Computed values

spinel Mn2CoO4 by HSE06, on the structure from r2SCAN+U, of the electrons alone, at long wavelengths → refr. index 2.209, refractive index anisotropy (Δn) 0.295
phenacite (Be2SiO4) by r2SCAN, of the electrons alone, at long wavelengths → refr. index 1.656, refractive index anisotropy (Δn) 0.014 [observed: refractive index = 1.65 (phenacite, at 589 nm, single value), size of the birefringence = 0.016 (phenakite, single crystal, at 589 nm)]
C4HN5 (P21/c, no. 14) by r2SCAN, of the electrons alone, at long wavelengths → refr. index 1.649, refractive index anisotropy (Δn) 0.308
NaGe3P3 (Pmc21, no. 26) by r2SCAN, of the electrons alone, at long wavelengths → refr. index 2.899, refractive index anisotropy (Δn) 0.592